formula  space group  method  result
Li2BaS2  I4/mmm  HSE06  computed bandgap 2.96 eV
B5Al3P5As3  P3m1  r2SCAN  volume 15.6 Å³ per atom